compound	space group	system	method	result
Nb3 P4 Ta1	Pmm2, #25	+2.4% (010) biaxial strain	r²SCAN	mean atomic volume 16 Å³ per atom
corundum (Al₂O₃)	-	-2.4% (0001) biaxial strain	LAK	hole conductivity effective mass (directional harmonic mean) 1.270 m0
Na2LiFeF6	P-3m1	-	PBE+U	lowest zone-center optical phonon frequency (negative if imaginary) -141.3 cm^-1
Ca1 O6 Pb1 Ti2	P4/mmm, #123	-	r²SCAN	unit cell dimension a 5.517 Å; c-axis lattice parameter 3.897 Å; crystallographic density Dx 6.145 g/cm3; mean NN distance 2.109 Å